Calculated properties

Q: What does PBE give for GdScO3 (Pnma) (+2% biaxial strain in the (001) plane)?
A: The longest Gd bond length in the first coordination shell is 2.955 Å and the out-of-plane strain ε⊥ for the (001) orientation is -1.617 %.

Task: estimate the PBE result for EuGd₂O₃ (No. 44) (+4.5% uniaxial strain along [100]).
Answer: longest Gd bond length in the first coordination shell 2.346 Å and mean transverse normal strain -1.352 %